Computed values

| Crystal | Symmetry | Case | Functional | Remark | Substitutional energy [eV] |
|---|---|---|---|---|---|
| Na2CuTiS4 | P-6m2 | vanadium replacing Ti, 1 of 4 replaced | AM05 | doubtful: it includes the strain energy of another functional's geometry | 1.07 |
| FeB-type TiSi | Pnma | Sn substituting for Si, 1 in 16 | DFT-PBEsol | - | 1.91 |
| SiC7 | P-42m | B_C (site 1 of 3), +0.8% (001) epitaxial strain, dopant fraction 1/28 | PET-OMat-S (machine-learned potential) | - | 0.33 |
| SiGe | Pmma | Al substituting for Si, 1 in 16 | DFT-PBEsol | - | 0.49 |
| CaF2-type cobalt disilicide | - | Ni_Co, 1 of 8 replaced | MACE-MPA-0 (machine-learned potential) | - | 0.15 |
| BaHfAl4 | F-43m | Ta_Hf, 1 of 4 replaced | AM05 | doubtful: it includes the strain energy of another functional's geometry | 1.40 |
| RuNbO4 | Cmmm | N_O (next to 2 Nb and 1 Ru), 1 of 16 replaced | SevenNet-l3i5 (machine-learned potential) | - | 2.88 |
| TaMoSe4 | P-6m2 | W_Mo, 1 of 4 replaced | PET-OMat-S (machine-learned potential) | doubtful: it includes the strain energy of another functional's geometry | 0.39 |
| BaPtSi3 | I4mm | Ir substituting for Pt, 1 in 5 | DFT-r2SCAN | doubtful: it includes the strain energy of another functional's geometry | 0.35 |
| MoFePt2Sn2 | R3m | Pb_Pt (next to 3 Fe, 1 Mo and 4 Sn), 1 of 8 replaced | DFT-PBE | - | 3.49 |
| ZnO | P42/mnm | N substituting for O, 1 in 16 | SevenNet-l3i5 (machine-learned potential) | - | 4.18 |
| ordered CdS0.75Te0.25 | P3m1 | Sb_S (site 2 of 3), 1 of 12 replaced | PET-OMat-S (machine-learned potential) | - | 1.98 |
| Ru3CoNi4 | P2/m | Pt_Ni (next to 4 Ni and 8 Ru), 1 of 16 replaced | DFT-PBEsol | - | 0.09 |
| ordered GaSe0.5S0.5 | P63mc | P_S, -1.5% (0001) epitaxial strain, dopant fraction 1/8 | PBE+D3(BJ) | - | 1.83 |
| Si2N2O (disilicon dinitride oxide) | Cmc21 | Sb_Si, 1 of 12 replaced | DFT-PBE | doubtful | 6.08 |
| ordered W0.25Mo0.75Se0.25Te1.75 | P3m1 | As_Te (site 5 of 7), 1 of 28 replaced | r²SCAN+rVV10 | - | 0.68 |